Compound & Space group & Functional & Shear modulus [GPa] & Elastic modulus (E) [GPa] \\
\hline
samarium rhodium germanide SmRh2Ge2 & I4/mmm & r2SCAN meta-GGA & 73 & 187 \\